Calculated properties

## CaAuZn₅ (Pnma, no. 62)
DFT-r2SCAN results
calculated E_gap: 0.00 eV